When W (Im-3m) is calculated with RPBE + Boltzmann transport, the phonon-limited electrical resistivity at 295 K is 5.54 micro-ohm cm, the phonon-limited electrical resistivity at 373 K is 7.16 micro-ohm cm and the phonon-limited electrical resistivity at 673 K is 13.3 micro-ohm cm.
When Ir(211): BH2OC(CF3)(CHC(CF3)(O))* -> BHOC(CF3)(CHC(CF3)(O))* + H* is calculated with RPBE//rev-vdW-DF2 (remark: the barrier may be far too high, as the path may not begin at the reactant's lowest pose), the ETS − E(gas-phase reactant) is -0.13 eV.
We ran PBEsol on rescaled r²SCAN geometries on an additional N atom in a-Ta2N (highest transition state along the easiest infinite diffusion path in a single cell, Ta neighbor distances 1.99/2.13/2.17 Å, no ZPVE) (remark: not checked against measurements; exchange with the host's own atoms wasn't searched, and may be easier; for H in metallic glasses such barriers are mostly above the measured ones; a learned potential made the glass) and found that its permeability activation energy EΦ per atom referenced to N2(g) is -0.13 eV and its diffusion barrier is 2.21 eV.
When an In atom (with a share of the trapped electrons; neighbours O at 2.17, 2.24, 2.26, 2.26 and 2.49 Å; nearest metal In at 2.95 Å; 4.81 Å from the defect) at an O vacancy holding one H (charge -1; as H on metal; the missing O was bonded to 2 In and 1 Ga; nearest metals Ga at 1.6 Å, In at 2.1 Å, In at 2.7 Å, Ga at 3.5 Å and Ga at 3.6 Å) in InGaZnO4 quenched into the amorphous state at 270 K ps⁻¹ is calculated with LAK ΔSCF on r²SCAN geometries (remark: not checked against measurements; a learned potential made the glass; it may ionize in a larger cell; metals trap two of the electrons, and in HSE06 such forms are almost never as stable as charge +1; without the cell's charged background, about 0.2 eV higher per unit of positive charge), the In 3d core-level binding energy shift relative to the In average in the defect-free film is -0.16 eV.
When a SiBr4 surface species on C54-TiSi2(131) with Si and Ti in the outermost layer (axis lengths a < b < c) is calculated with detailed balance with unit sticking on r²SCAN+rVV10//rev-vdW-DF2 (remark: the same calculation in rev-vdW-DF2 missed its lab check on binding energies; a pose with a barely broken bond is lower; some starts fell apart, so it may be short-lived), the common logarithm of the desorption rate coefficient k_des in s⁻¹ at 200 °C is 7.4, the common logarithm of the desorption rate coefficient k_des in s⁻¹ at 300 °C is 8.7 and the common logarithm of the desorption rate coefficient k_des in s⁻¹ at 400 °C is 9.7.
When gaseous W(C6H6)(CO)2⁻ (doublet, anion of: (benzene)dicarbonyltungsten) is calculated with ωB97X-D3(BJ), the zero-point vibrational energy is 3.174 eV.
When CH3CH2C adsorbed on Si-terminated hexagonal MoSi2(10-11) is calculated with optB88-vdW//rev-vdW-DF2 (remark: the same calculation in rev-vdW-DF2 missed its lab check), the E_form using CH4 gas and H2 gas as references is 2.18 eV.
When the reaction [C5H7O2]* + MoCl5 → Cl* + [C5H7O2]MoCl4* at a full inhibitor layer of acetylacetone (enol) (bound by Hacac + OH* → C5H7O2* + H2O; 2.8 per nm²), less one molecule per cell, on Cu native-oxide surrogate, Cu2O(100) with 5.6 bridging OH per square nanometer (A = 1.43 nm² per cell) is calculated with HSE06-D3(BJ)//r²SCAN+rVV10 (remark: not checked against measurements; its electronic state is in doubt; other bonds change too), the adsorbed-product state energy with respect to the isolated reactants is -0.72 eV.
When PH2(tBu) adsorbed on hydroxylated α-Al2O3(0001), with 15.3 bridging OH per nm² (intact molecule, surface coverage 0.73 nm^-2) is calculated with ωB97M-V//r²SCAN+rVV10 (remark: not checked against measurements), the adsorption energy E_ads (negative = exothermic) is -0.56 eV.
We ran rev-vdW-DF2 with HSE06 band edges on a gadolinium dopant on an indium site (Gd_{In}) in zinc blende InP (atoms exchanged with reservoirs of the pure elements) (remark: the guest's 4f shell is frozen; not checked against measurements) and found that its defect formation enthalpy with the Fermi energy at midgap is -1.05 eV and its defect charge state q (EF at midgap) is 0.00 e.
When an O atom (bonded to C and Si, and to Hf of the surface) of intact adsorbed SiMe3(OMe) on OH-terminated m-HfO2(-111) (terminal OH: 2.3 nm⁻², bridging OH: 2.3 nm⁻²) (areal coverage of 0.76 per square nanometer) is calculated with r²SCAN ΔSCF on r²SCAN+rVV10 geometries (remark: its lab check passed, but had no case like this; at best metastable, as a reacted form is lower), the O 1s core-level binding energy (CLBE, from the surface's pre-adsorption vacuum level, aligned to one measured peak) is 538.13 eV, the O 1s relative binding energy (substrate line set to zero) is 2.93 eV, the initial-state term of ΔEB(O 1s) relative to the substrate line is 1.82 eV and the core-hole screening contribution to the O 1s BE shift relative to the substrate signal is 1.11 eV.
When gaseous RhH2F⁺ (quartet, rearranged, cation of: fluorodihydridorhodium) is calculated with ωB97X-D3(BJ) (remark: a ground state's spin is unsure), the Hirshfeld partial charge on rhodium is 0.98 e, the Hirshfeld charge per H atom is 0.09 e, the Hirshfeld partial charge on fluorine is -0.17 e, the Hirshfeld spin population ρ_spin(Rh) is 2.52, the Hirshfeld spin population on each H atom is 0.03 and the Hirshfeld spin population ρ_spin(F) is 0.42.
We ran ωB97M-V without VV10//ωB97X-D3(BJ) on gaseous In(allyl)Me (name: (allyl)(methyl)indium) and found that its permanent dipole moment (PDM) is 0.80 D.
We ran r²SCAN+rVV10 on PCl3 adsorbed on Si0.5Ge0.5(100)-(2×1):Cl (1 Cl per dimer atom) (A = 1.22 nm² per cell) (remark: one random arrangement of the alloy) and found that its change in the surface-normal dipole moment per cell on adsorption, positive if its positive end is on the vacuum side is -0.15 e Å, its ΔE_ZPE of adsorption is 0.01 eV and its entropy change on adsorption (harmonic approximation, 250 °C, 1 bar) is -149 J/(mol K).
When the gas-phase reaction CF3Cl → CF2Cl + F is calculated with ωB97M-V//PBE0-D3(BJ), the bond strength as the dissociation enthalpy at T = 298 K is 514.9 kJ/mol, the ΔG (298 K, 1 bar) is 467 kJ/mol, the ΔG (500 K, 1 bar) is 435 kJ/mol and the ΔG (700 K, 1 bar) is 402 kJ/mol.
When the reaction In* + 3 F* + 2 Hhfac(g) → In vacancy + InF(hfac)2(g) + 2 HF(g) at a top In atom (originally bonded to 3 O and 3 F) on fluorinated bixbyite In2O3(111), with 3.4 F per nm² (1.78 nm² cell) is calculated with HSE06-D3(BJ)//r²SCAN+rVV10 (remark: r2SCAN+rVV10 missed its lab check on which materials etch), the overall ΔE per removed atom is 4.88 eV.
When an O vacancy holding one H in amorphous In-Ga-Zn oxide (In:Ga:Zn = 3:1:1) (mean over sites) is calculated with HSE06 (relaxed in HSE06) + transition-state theory with r²SCAN prefactors (remark: a learned potential made the glass; not checked against measurements; in r2SCAN it would probably ionise first at some sites), the log10(k/s⁻¹) of the lowest-barrier metal-to-metal H hop at 100 °C, q = +1 is -5.4, the log10(k/s⁻¹) of the lowest-barrier metal-to-metal H hop at 250 °C, q = +1 is -0.1 and the log10(k/s⁻¹) of the lowest-barrier metal-to-metal H hop at 400 °C, q = +1 is 2.9.
When one Mo atom on free-standing monolayer 1H-WS2 with one S vacancy in the upper face is calculated with RPBE on r²SCAN+rVV10 geometries (remark: the same calculation in r2SCAN+rVV10 missed its lab check), the binding energy at the most stable site, relative to the free atom (positive = bound) is 2.98 eV, the ETS − E_free atom for penetration through the sheet is 2.02 eV, the most favourable site energy, adatom on the perfect sheet taken as zero is -2.67 eV and the energy of the penetration transition state referenced to the adatom on the pristine sheet is 2.33 eV.
We ran r²SCAN+rVV10 on perovskite SrZrO3 with 4 Ca for Sr in 8 formula units (one quasi-random cell, stress-free, space group Pm) (remark: not checked against measurements) and found that its average bond length at the Sr sites is 2.602 angstrom, its shortest Sr–ligand distance is 2.451 angstrom, its effective number of nearest neighbors around Sr is 7.2, its largest Sr displacement magnitude u_max from ideal positions is 0.25 angstrom, its average bond length at the Ca sites is 2.487 angstrom and its shortest Ca–ligand distance is 2.338 angstrom.
When the aqueous cleavage of the Si-C bond of Si(OH)F2-CH2SiH3 (a cluster model of SiC or SiCO) by OH⁻ (3 further explicit waters, etchant at 1 mol/L, associative path) is calculated with DLPNO-CCSD(T)/CBS//B3LYP-D4 plus ωB97M-V/SMD solvation (remark: this method missed its lab check), the ΔG‡(25 °C, largest rise from reactants or any earlier minimum) is 128.3 kJ/mol and the log10 of the Eyring rate constant per bond (s⁻¹) at 25 °C and 1 M etchant is -9.7.
When the band of the Ge-H stretch of GeH bonded to three Si (2 modes per cell) at the reacting site before the step H* + H* → H2(g) (at neighbouring atoms of two dimers in one row (Ge-H and Ge-H)) on otherwise bare Si(001)-2×1 (in-plane cell area of 2.4 nm²) is calculated with DFT-PBEsol (remark: not checked against measurements), the IIR per cell (E ⊥ surface) is 35 km/mol.
We ran r²SCAN+rVV10 on a vacuum-separated ZrO2 (110) slab containing 8 cation planes and constructed from the cubic structure (space group Fm-3m) (each surface carrying 2 added H2O per 36 Å²) (remark: not checked against measurements; the film left that phase as it relaxed, and what it became depends on the search) and found that its avg. bond length of surface O (CN = 3) is 2.10 angstrom, its average q_Bader of surface O bound to 3 cations is -1.31 e, its average M–OH bond length for surface OH coordinated to 1 cation is 2.09 angstrom, its mean QTAIM charge of surface OH with 1 nearest-neighbour cation is -0.71 e, its average bond length of surface OH bridging 2 metal atoms is 2.28 angstrom and its average Bader charge of surface OH bonded to 2 cations is -0.72 e.
When a carbon dopant on a cerium site (C_{Ce}) in ceria (CeO2) is calculated with DD-RSH-CAM (remark: r2SCAN misplaces the host's 4f levels), the trap level Et − Ev (4+/0) is 1.61 eV and the trap depth Ec − Et (4+/0) is 3.53 eV.
We ran scalar-relativistic LDA on an isolated neutral Sc–Sc atom pair (lowest-energy electronic solution found, head-on encounter, energy as ECM) (remark: not checked against measurements) and found that its distance of closest approach at 1000 eV is 0.4811 angstrom and its distance of closest approach at 3000 eV is 0.3203 angstrom.